an antiparallel bilayer of CdI2-type ZnCl2 on HfS2 in AbC AcB stacking, sites lettered from the bottom, anions in capitals, strained to a common lattice | rev-vdW-DF2 with spin-orbit coupling (remark: not checked against measurements) | zone-center VBM energy with the top-side vacuum level set to zero: -6.305 eV | fraction of the VBM probability density in layer 1 from the bottom: 100 % | fraction of the VBM probability density in layer 2 from the bottom: 0.00 % | E_CBM at M w.r.t. the vacuum above the top surface: -5.289 eV | fraction of the CBM state localized on layer 1 from the bottom: 100 % | fraction of the CBM state localized on layer 2 from the bottom: 0.00 %
monolayer WS2 supported on a monolayer of polar α-phase In2Se3, √7×√7 on 2×2 cells, rotated by 19°, the polar layer strained to fit, the polar layer's dipole towards WS2, which lies on its fourfold side | HSE06 on r²SCAN+rVV10 geometries (remark: not checked against measurements) | valence band maximum relative to the vacuum above (at 0.82 of the way from Γ to M in the supercell's folded zone): -5.806 eV | fraction of the VBM probability density in layer 1 from the bottom: 100 % | fraction of the VBM probability density in layer 2 from the bottom: 0.00 % | conduction band edge position at the folded-zone centre, referred to the vacuum above the upper surface: -4.377 eV | fraction of the CBM state localized on layer 1 from the bottom: 94 % | fraction of the CBM state localized on layer 2 from the bottom: 6 %